An O atom (bonded to 2 Ga and 1 Zn at 1.85 to 1.99 Å) in amorphous oxide with a metal composition of In:Ga:Zn = 4:1:1 (defect-free quenched configuration #1) was studied in HSE06 on r2SCAN geometries (remark: such values missed their lab check; a learned potential made the glass), where its quadrupole coupling C_Q of ¹⁷O equals 5.70 MHz. Within HSE06 on r2SCAN geometries, an O atom (bonded to 1 In, 1 Ga and 1 Zn; 2.76 Å from the defect) at an O vacancy holding two H (charge +2; as one H on metal and a hydroxyl; the missing O was bonded to 2 In, 1 Ga and 1 Zn; nearest metals Zn at 2.0 Å, Ga at 2.1 Å, In at 2.5 Å, In at 2.9 Å and Ga at 3.2 Å) in amorphous In-Ga-Zn oxide (In:Ga:Zn = 1:2:1) (remark: such values missed their lab check; a learned potential made the glass) is found to have a quadrupole coupling C_Q of ¹⁷O of 4.53 MHz. An O atom (bonded to 2 In and 1 Ga; 2.98 Å from the defect) at an O vacancy holding one H (charge -1; as H on metal; the missing O was bonded to 1 In, 1 Ga and 1 Zn; nearest metals In at 1.5 Å, Ga at 1.6 Å, Ga at 2.6 Å, Ga at 3.5 Å and Ga at 3.6 Å) in amorphous-phase InGaZnO4 was studied in DFT (r2SCAN) (remark: such values missed their lab check; a learned potential made the glass; the structure isn't a minimum in HSE06; metals trap two of the electrons, and in HSE06 such forms are almost never as stable as charge +1), where its quadrupole coupling C_Q of ¹⁷O equals 5.67 MHz and its field-gradient asymmetry η equals 0.43. An O atom (bonded to 3 In and 1 Zn; 3.05 Å from the defect) at an O vacancy (charge 0; the missing O was bonded to 3 In and 1 Ga; nearest metals In at 1.7 Å, Ga at 1.7 Å, In at 2.6 Å, In at 2.8 Å and In at 3.5 Å) in amorphous oxide with a metal composition of In:Ga:Zn = 3:1:1 was studied in LAK on r2SCAN geometries (remark: such values missed their lab check; a learned potential made the glass), where its quadrupole coupling C_Q of ¹⁷O equals -2.03 MHz. An O atom (bonded to 2 In and 2 Zn; 2.66 Å from the defect) at interstitial H (charge -1; as H on metal; nearest metals Zn at 1.6 Å, Zn at 1.7 Å, In at 3.0 Å, Zn at 3.3 Å and In at 3.4 Å) in In-Zn-O in the amorphous phase (In:Zn at. ratio 2:1) was studied in LAK on r2SCAN geometries (remark: such values missed their lab check; a learned potential made the glass; usually not the lowest form at this charge; the sign means little, as η is near 1), where its quadrupole coupling C_Q of ¹⁷O equals 2.83 MHz. An O atom (bonded to 2 In and 2 Zn at 1.94 to 2.20 Å) in amorphous In-Ga-Zn oxide (In:Ga:Zn = 2:1:2) (defect-free, quenched sample 3) was studied in r2SCAN with semicore states (remark: such values missed their lab check; a learned potential made the glass), where its quadrupole coupling C_Q of ¹⁷O equals -0.77 MHz. An O atom (bonded to 1 In and 2 Ga; 2.35 Å from the defect) at an O vacancy holding one H (charge -1; as H on metal; the missing O was bonded to 1 In and 2 Ga; nearest metals Ga at 1.6 Å, Ga at 2.2 Å, In at 2.5 Å, Ga at 2.7 Å and Ga at 3.5 Å) in amorphous oxide with a metal composition of In:Ga:Zn = 2:3:1 was studied in HSE06 on r2SCAN geometries (remark: such values missed their lab check; a learned potential made the glass; it may ionize in a larger cell; metals trap two of the electrons, and in HSE06 such forms are almost never as stable as charge +1), where its quadrupole coupling C_Q of ¹⁷O equals 5.90 MHz. An O atom (bonded to 4 Zn at 1.95 to 2.05 Å) in amorphous In-Ga-Zn oxide (In:Ga:Zn = 1:1:4) (defect-free, quenched sample 3) was studied in DFT (r2SCAN) (remark: such values missed their lab check; a learned potential made the glass), where its quadrupole coupling C_Q of ¹⁷O equals -2.00 MHz and its field-gradient asymmetry η equals 0.74. An O atom (bonded to 2 In and 1 Ga; 2.46 Å from the defect) at an O vacancy (charge +2; the missing O was bonded to 1 In, 2 Ga and 1 Zn; nearest metals In at 2.2 Å, Ga at 2.2 Å, Ga at 2.4 Å, Zn at 3.1 Å and Ga at 3.2 Å) in amorphous oxide with a metal composition of In:Ga:Zn = 4:2:3 was studied in DFT (r2SCAN) (remark: such values missed their lab check; a learned potential made the glass; the structure isn't a minimum in HSE06), where its quadrupole coupling C_Q of ¹⁷O equals 5.68 MHz and its field-gradient asymmetry η equals 0.38. An O atom (bonded to 1 Ga and 2 Zn at 1.86 to 1.94 Å) in amorphous oxide with a metal composition of In:Ga:Zn = 5:1:3 (defect-free quenched configuration #2) was studied in DFT (r2SCAN) (remark: such values missed their lab check; a learned potential made the glass), where its quadrupole coupling C_Q of ¹⁷O equals 5.11 MHz and its field-gradient asymmetry η equals 0.48. An O atom (bonded to 3 In at 2.02 to 2.13 Å) in amorphous In-Zn oxide (In:Zn = 5:1) (defect-free, quenched sample 2) was studied in HSE06 on r2SCAN geometries (remark: such values missed their lab check; a learned potential made the glass), where its quadrupole coupling C_Q of ¹⁷O equals 4.61 MHz. Within HSE06 on r2SCAN geometries, an O atom (bonded to 2 In and 1 Zn at 1.94 to 2.06 Å) in amorphous oxide with a metal composition of In:Ga:Zn = 3:1:2 (defect-free quenched configuration #1) (remark: such values missed their lab check; a learned potential made the glass) is found to have a quadrupole coupling C_Q of ¹⁷O of 5.03 MHz.